Computed values

ZrBiLaSrO$_6$ (R3)
functional: WC
remark: doubtful: it includes the strain energy of another functional's geometry
formation enthalpy: -2.81 eV/atom

NiPt$_4$Fe$_5$ (Pmmm)
functional: DFT-r2SCAN
remark: doubtful: it includes the strain energy of another functional's geometry
formation enthalpy: -0.27 eV/atom

Au$_4$Y$_2$Mg$_3$ (P$\bar{3}$m1)
functional: r2SCAN+D3(BJ)
formation enthalpy: -0.70 eV/atom

W$_2$ZrO$_8$ (P$\bar{3}$m1), freestanding sheet, 1-layer-thick film
functional: DFT (LDA)
remark: doubtful: it includes the strain energy of another functional's geometry
formation enthalpy: -2.64 eV/atom

Cu$_4$Ag$_5$ (Fmm2)
functional: DFT-r2SCAN
formation enthalpy: 0.10 eV/atom

ordered Cd$_{0.2}$Hg$_{0.8}$S (Cm)
functional: DFT-HSE06
formation enthalpy: -0.35 eV/atom

Pt$_3$Rh (Pm$\bar{3}$m)
functional: DFT-HSE06
remark: doubtful: it includes the strain energy of another functional's geometry
formation enthalpy: 0.00 eV/atom

SnInNi$_6$ (P$\bar{6}$m2)
functional: RPA@r2SCAN
formation enthalpy: -0.16 eV/atom

Bi$_2$SnCd (I$\bar{4}$2d)
functional: DFT-PBEsol
formation enthalpy: 0.11 eV/atom

CuSc$_5$Se$_6$S$_2$ (R3m)
functional: DFT-r2SCAN
formation enthalpy: -1.79 eV/atom

AlAs₃GaIn₂P (#42)
functional: DFT-r2SCAN
formation enthalpy: -0.46 eV/atom

Hf2TiTe6 (C2/m), sheet, 1 layer
functional: HSE06+D3(BJ)
remark: doubtful: it includes the strain energy of another functional's geometry
formation enthalpy: -0.71 eV/atom

Ba6Ni5O15 (R32)
functional: DFT-r2SCAN
formation enthalpy: -2.03 eV/atom

SrCaIrAuIn4 (P1)
functional: DFT (LDA)
remark: doubtful: it includes the strain energy of another functional's geometry
formation enthalpy: -0.53 eV/atom

In$_8$Ag$_4$La (C2/m)
functional: WC
remark: doubtful: it includes the strain energy of another functional's geometry
formation enthalpy: -0.17 eV/atom

Sn$_2$RbKSO$_2$ (C2/m)
functional: DFT-HSE06
formation enthalpy: -1.20 eV/atom

InLa$_3$Mg$_2$ (P4/mmm)
functional: DFT-r2SCAN
formation enthalpy: -0.29 eV/atom

Sr$_2$Sb$_2$Te (I4/mmm)
functional: PBEsol+D3(BJ)
remark: doubtful: it includes the strain energy of another functional's geometry
formation enthalpy: -1.04 eV/atom

W$_2$ZrHfC$_4$ (C2/m)
functional: PET-MAD-S 1.6 (machine-learned potential)
formation enthalpy: -0.52 eV/atom

BaRhPdSb2 (P4/nmm)
functional: PET-MAD-S 1.6 (machine-learned potential)
formation enthalpy: -0.86 eV/atom

Sr2YSbO6 (R-3)
functional: vdW-DF2
remark: doubtful: it includes the strain energy of another functional's geometry
formation enthalpy: -2.85 eV/atom

SiTeI (C2/m)
functional: optB86b-vdW
remark: doubtful: it includes the strain energy of another functional's geometry
formation enthalpy: -0.29 eV/atom

Ag3Pd2Sn (C2)
functional: rev-vdW-DF2
formation enthalpy: -0.09 eV/atom

Hg$_2$Cd$_2$BeS$_5$ (P1)
functional: DFT-r2SCAN
formation enthalpy: -0.62 eV/atom

SSe₁₀TeZr₆ (#1)
functional: MACE-MPA-0 (machine-learned potential)
remark: doubtful: it includes the strain energy of another functional's geometry
formation enthalpy: -1.31 eV/atom

CsCl-type TcV
functional: DFT-r2SCAN
formation enthalpy: -0.45 eV/atom

Au$_3$Pt$_2$Cr$_3$ (Cmmm)
functional: DFT-HSE06
remark: not the ground state
formation enthalpy: -0.17 eV/atom

In$_3$Se$_4$ (R$\bar{3}$m), freestanding sheet, 1-layer-thick film
functional: rVV10
formation enthalpy: -0.43 eV/atom

Hf$_2$CuLaN$_4$ (Cmcm)
functional: DFT-HSE06
formation enthalpy: -1.38 eV/atom

BiAg$_5$Pd$_6$ (Cmmm)
functional: DFT-HSE06
remark: doubtful: it includes the strain energy of another functional's geometry
formation enthalpy: -0.23 eV/atom

spinel Rh$_2$NiS$_4$
functional: DFT-r2SCAN
formation enthalpy: -0.60 eV/atom

TaS$_5$ (P2$_1$/m), freestanding sheet, 1-layer-thick film
functional: mBEEF
remark: doubtful: it includes the strain energy of another functional's geometry
formation enthalpy: -0.39 eV/atom